Calculated properties

At the MACE-MPA-0 (machine-learned potential) level, Cu at the Pd position (site 3 of 3) in tetragonal palladium selenide (PdSe) [P42/m] (1 in 16) shows a substitution energy of 0.64 eV. According to rev-vdW-DF2, As at the Te position (site 1 of 5) in trigonal Mo3WSe3Te5 [P3m1] (1 in 15) has a substitution energy of 0.65 eV.